| Crystal | Space group | System | Theory | Remark | Result |
|---|---|---|---|---|---|
| GeHfO6Sr2 | Fm-3m | - | PBE+U | doubtful | electron band mass 0.45 m0 |
| HfPtS2Se2 | P3m1 | +2% uniaxial strain along [1-100], other dimensions held | r2SCAN+D3(BJ) | - | mean nearest-neighbour distance 2.512 angstrom; shortest bond length from S to its first coordination sphere 2.429 angstrom; largest S–ligand distance in the first coordination shell 2.549 angstrom |
| CHfNNb | P4/mmm | - | PET-MAD-S 1.6 (machine-learned potential) | - | Hill-averaged shear modulus G_H 148.4 GPa; modulus of elasticity (Hill average) 371.5 GPa; elastic modulus C11 458.7 GPa; elastic modulus C12 215.8 GPa; elastic modulus C13 91.59 GPa; elastic modulus C33 529.6 GPa |
| GeO4Si | Cmmm | on the lattice of ZrSiO4 | PBEsol | - | computed band gap E_g 0.83 eV |
| C15 Cu2Mg | - | - | PBE | - | density of states N(E) averaged over approximately E_F ± 0.2 eV 0.405 states/eV per atom |
| Mn5NiO8 (manganese nickel oxide) | R-3m | - | PBE | not the ground state; doubtful: the run may have ended in a false, metastable or unconverged electronic or spin state | E_form -1.44 eV per atom |
| aluminum antimonide (AlSb) | - | -1.6% uniaxial strain along [110] | PBE | - | E_strain 2.025 meV/atom; axial stress under uniaxial loading (tensile positive) -1.268 GPa |
| breithauptite (nickel antimonide) | P6_3/mmc | - | PBE | - | lowest optical-branch frequency at the BZ center (negative for an imaginary mode) 122.9 cm⁻¹ |